rVV10 run on GdHBr₂ [P6₃/mmc], at the lattice parameters of ErHBr₂ finished: mean nearest-neighbor separation = 2.590 Å, average nearest-neighbor distance at the 3-coordinate Gd site = 2.220 Å
r²SCAN run on Cu5ZnAl2 [Cmmm], on the lattice of Ni5ZnAl2 finished: mean nearest-neighbor separation = 2.462 Å, average nearest-neighbor distance at the 12-coordinate Cu site = 2.520 Å
HSE06 run on ScNaSe₂ [R3m], at the lattice parameters of ScAgSe₂ finished: mean nearest-neighbor separation = 2.652 Å, average nearest-neighbor distance at the 4-coordinate Na site = 2.757 Å
r²SCAN run on Mg₃CdO₂S₂ [C2], at the lattice parameters of Mg₃ZnO₂S₂ finished: mean nearest-neighbor separation = 2.087 Å, average nearest-neighbor distance at the 2-coordinate Cd site = 2.191 Å
r²SCAN run on GaAl4P2As3 [I-4m2], +1.5% uniaxial strain along [110], other dimensions held finished: mean nearest-neighbor separation = 2.428 Å, smallest first-neighbour distance of gallium = 2.403 Å, longest Ga–neighbour distance in the first coordination sphere = 2.403 Å
rev-vdW-DF2 run on SnZnSe₂ [R3m], at the lattice parameters of SnZnS₂ finished: mean nearest-neighbor separation = 2.515 Å, average nearest-neighbor distance at the 3-coordinate Se site = 2.515 Å
r²SCAN run on Zr₂Ti₂PbAs [I4mm], at the lattice parameters of Zr₂Ti₂PbSb finished: mean nearest-neighbor separation = 2.839 Å, average nearest-neighbor distance at the 9-coordinate As site = 2.843 Å
r²SCAN run on Cs₂Cd₂BrCl₅ [Cm], at the lattice parameters of Cs₂Pb₂BrCl₅ finished: mean nearest-neighbor separation = 2.874 Å, average nearest-neighbor distance at the 6-coordinate Cd site = 2.809 Å
r²SCAN run on TaV₃CN₃ [P4mm], at the lattice parameters of TaNb₃CN₃ (remark: doubtful) finished: mean nearest-neighbor separation = 2.113 Å, average nearest-neighbor distance at the 6-coordinate V site = 2.231 Å
r²SCAN run on BaZnGa [P6₃/mmc], at the lattice parameters of SrZnGa finished: mean nearest-neighbor separation = 2.850 Å, average nearest-neighbor distance at the 12-coordinate Ba site = 3.366 Å
PBEsol run on Lu₃AlC [Pm3̄m], at the lattice parameters of Y₃AlC finished: mean nearest-neighbor separation = 2.619 Å, average nearest-neighbor distance at the 2-coordinate Lu site = 2.419 Å
PBEsol run on TiGaB [P6̄m2], +1% (0001) biaxial strain, out-of-plane dimension fixed finished: mean nearest-neighbor separation = 2.250 Å, smallest first-neighbour distance of titanium = 2.645 Å, longest Ti–neighbour distance in the first coordination sphere = 2.645 Å